reaction RuO(hfac)* → Ru(hfac)* + O* on Ru(0001), hfac: hexafluoroacetylacetonate by optB88-vdW//rev-vdW-DF2 (remark: the same calculation in rev-vdW-DF2 missed its lab check) → forward barrier E$_a$,fwd, referenced to the adsorbed reactant 0.47 eV
dissociation step *CHCHCCHCH → *CHCHCCH + *CH on the (110) facet of Mo by r²SCAN+rVV10//rev-vdW-DF2 (remark: the same calculation in rev-vdW-DF2 missed its lab check) → forward barrier E$_a$,fwd, referenced to the adsorbed reactant 0.51 eV